{"compound": "the reaction cyclo[CH(O)CHCHCHCHCH]* → C6H6* + O* on Rh(211)", "method": "rev-vdW-DF2", "remark": "not checked against measurements", "reaction energy (each species adsorbed separately) [eV]": -1.13}
{"compound": "otherwise Cl-passivated Ge(001)-2×1 surface", "system": "reaction BH3(g) → BH2* + H* (dissociative adsorption) at the two atoms of one dimer (bare Ge and bare Ge), 2.56 nm² cell", "method": "HSE06-D3(BJ)//r²SCAN+rVV10 with a ωB97M-V cluster correction", "remark": "not checked against measurements; other bonds change too", "reaction energy (from the separated reactants to the product) [eV]": -1.55}
{"compound": "the reaction CH2CHCHC* → CHCHCHC* + H* on Si-terminated Mo3Si(110)", "method": "rev-vdW-DF2", "remark": "not checked against measurements", "reaction energy (each species adsorbed separately) [eV]": 0.22}
{"compound": "the reaction CH2NH2* → CHNH2* + H* on Si-terminated hexagonal MoSi2(10-11)", "method": "r²SCAN+rVV10//rev-vdW-DF2", "remark": "not checked against measurements; the surface itself rearranges", "reaction energy (each species adsorbed separately) [eV]": 0.14}
{"compound": "reaction SiCl* → Cl* + Si* on Si/Ti-terminated C54-TiSi2(131) (axes a < b < c)", "method": "r²SCAN+rVV10//rev-vdW-DF2", "remark": "not checked against measurements", "reaction energy (each species adsorbed separately) [eV]": -0.97}
{"compound": "clean W(110)", "system": "reaction TaCl5 → TaCl4* + Cl* at a full inhibitor layer of butanethiol (bound by BuSH → C4H9* + S* + ½ H2; 2.7 per nm²), 1.48 nm² cell", "method": "optB88-vdW//r²SCAN+rVV10", "remark": "not checked against measurements; other bonds change too; the inhibitors move aside, over an unknown barrier", "reaction energy (from the separated reactants to the adsorbed products) [eV]": -1.24}
{"compound": "the reaction O2* → 2 O* on Ru/Si-terminated CsCl-type RuSi(110) precovered with 13.4 O per nm²", "system": "0.97 nm² cell", "method": "r²SCAN+rVV10//rev-vdW-DF2", "remark": "not checked against measurements; the surface itself rearranges; the layer rearranges into a higher form than its reference, and a lower one may exist; an adsorbed state may be short-lived; it may split as it lands; the layer rearranges into a lower form than its reference; the layer has a lower arrangement that the search missed; may include a further rebuilding of the surface", "reaction energy (each species adsorbed separately) [eV]": -3.95}
{"compound": "AlHI2* → AlI2* + H* on the Al-terminated Al3Ti(110) surface", "method": "r²SCAN+rVV10//rev-vdW-DF2", "remark": "this method puts whole depositions too far uphill", "reaction energy (each species adsorbed separately) [eV]": 0.04}
{"compound": "the reaction MoO(NH)(OH)Cl2* → Mo(NH)(OH)Cl2* + O* on Mo/N-terminated β-Mo2N(001)", "method": "optB88-vdW//rev-vdW-DF2", "remark": "this method puts whole depositions too far uphill; the program warned about an electronic state", "reaction energy (each species adsorbed separately) [eV]": -0.17}
{"compound": "otherwise clean silicon(001)-2×1, strained by −3.0% in-plane", "system": "reaction BH2* → BH* + H* (decomposition of an adsorbed fragment; the group's H moves to a surface Si atom that is three or more bonds from its site, and its B atom bonds to a surface Si atom that is two bonds from its site) at the two atoms of one dimer (Si-BH2 and Si-H), 2.22 nm² cell", "method": "HSE06-D3(BJ)//r²SCAN+rVV10", "remark": "not checked against measurements; a state with two lone dangling bonds may have a lower, spin-polarized form; the surface rearranged as it relaxed", "reaction energy [eV]": -0.32}
{"compound": "the reaction Ru(C2H5)Cl(CO)3* → Ru(C2H4)Cl(CO)3* + H* on Al-terminated RuAl(100)", "method": "optB88-vdW//rev-vdW-DF2", "remark": "this method puts whole depositions too far uphill", "reaction energy (each species adsorbed separately) [eV]": 0.29}
{"compound": "clean Mo(110)", "system": "reaction MoCl5 → MoCl4* + Cl* at a full inhibitor layer of pyridine (bound by pyridine → C5H4N* + ½ H2; 4.6 per nm²), less one molecule per cell,, 1.54 nm² cell", "method": "r²SCAN+rVV10", "remark": "not checked against measurements", "reaction energy (from the separated reactants to the adsorbed products) [eV]": -3.24}
{"compound": "bare TiN(100)", "system": "reaction BuPO3H2 → O2P(OH)Bu* + H* (by O-H scission, with the H going to the surface's N; BuPO3H2 = butylphosphonic acid), 1.16 nm² cell", "method": "r²SCAN+rVV10", "remark": "not checked against measurements", "reaction energy (from the separated reactants to the adsorbed products) [eV]": -2.67}
{"compound": "dissociation of adsorbed CCHN into adsorbed CHC and N on the Al/Ni-terminated NiAl(110) surface", "method": "optB88-vdW//rev-vdW-DF2", "remark": "not checked against measurements", "reaction energy (each species adsorbed separately) [eV]": -0.09}
{"compound": "breakdown of CoH(PF3)2 already adsorbed on Co/Si-terminated CoSi(100) into CoH(PF3)* and PF3*", "method": "r²SCAN+rVV10//rev-vdW-DF2", "remark": "this method puts whole depositions too far uphill; the slab's lower magnetic state isn't used", "reaction energy (each species adsorbed separately) [eV]": -0.26}
{"compound": "monoclinic ZrO2(-111), hydroxylated (4.5 bridging OH per nm²)", "system": "reaction O-[C3H9Si]* + HfCl4 → O-HfCl3* + [C3H9Si]Cl at a full inhibitor layer of (dimethylamino)trimethylsilane (bound by SiMe3(NMe2) + H* → SiC3H9* + C2H7N; 3.0 per nm²), 1.33 nm² cell", "method": "r²SCAN+rVV10", "remark": "not checked against measurements", "reaction energy (from the separated reactants to the adsorbed products) [eV]": -0.65, "reaction energy (from the separated reactants to the separated products) [eV]": -0.94}